Zr-Pt-Pd-In compound ZrPtPdIn (No. 216) | hybrid DFT (HSE06) | electronic DOS in a window of about ±0.4 eV centered on the Fermi energy: 0.458 states/eV per atom
Mn-Al compound MnAl (No. 123), In_Al defect, 1/16 substitution | BEEF-vdW | electronic DOS in a window of about ±0.4 eV centered on the Fermi energy: 0.580 states/eV per atom | spin polarization near the Fermi level: -41.94 % | cell spin magnetic moment: 36.82 μ_B | max. atomic spin moment m_s: 2.346 μ_B
Sr-Zn-Bi compound SrZnBi2 (No. 139), neutral C_i defect, cell size N_atoms = 32 | hybrid DFT (HSE06) | electronic DOS in a window of about ±0.4 eV centered on the Fermi energy: 0.183 states/eV per atom
iron indium boride Fe6In2B (No. 189) | DFT (r2SCAN) | electronic DOS in a window of about ±0.4 eV centered on the Fermi energy: 0.519 states/eV per atom | spin polarization near the Fermi level: -57.58 % | max. atomic spin moment m_s: 2.767 μ_B | orbital magnetic moment of the most magnetic element: 0.065 μ_B
Hf2TiInC (P2/m) | MS1 | electronic DOS in a window of about ±0.4 eV centered on the Fermi energy: 0.640 states/eV per atom
scandium rhodium platinum boride ScRh2PtB (No. 10), Ag_Pt defect, 1/6 substitution | hybrid DFT (HSE06) | electronic DOS in a window of about ±0.4 eV centered on the Fermi energy: 0.225 states/eV per atom
hafnium zirconium nitride HfZr7N8 (No. 187), O_N defect (site 1 of 4), 4.17% O doping | r2SCAN+SOC | electronic DOS in a window of about ±0.4 eV centered on the Fermi energy: 0.266 states/eV per atom
Sc-Au-In compound Sc2Au3In (No. 164) | DFT (r2SCAN) | electronic DOS in a window of about ±0.4 eV centered on the Fermi energy: 0.481 states/eV per atom
Sr-Ir-Au-In compound Sr2IrAuIn4 (No. 38), neutral Au_Ir defect, cell size N_atoms = 32 | vdW-DF-cx | electronic DOS in a window of about ±0.4 eV centered on the Fermi energy: 0.460 states/eV per atom
barium strontium germanide BaSrGe2 (No. 26), neutral V_Ba defect, cell size N_atoms = 32 | rev-vdW-DF2 | electronic DOS in a window of about ±0.4 eV centered on the Fermi energy: 0.428 states/eV per atom
zirconium tin selenide ZrSnSe4, Ga_Sn defect in a sheet, 16.7% Ga doping | DFT (r2SCAN) | electronic DOS in a window of about ±0.4 eV centered on the Fermi energy: 0.329 states/eV per atom
Lu2Ru2O7 (Fd-3m) | r2SCAN+rVV10 | electronic DOS in a window of about ±0.4 eV centered on the Fermi energy: 0.227 states/eV per atom | spin polarization near the Fermi level: -96.31 % | max. atomic spin moment m_s: 1.356 μ_B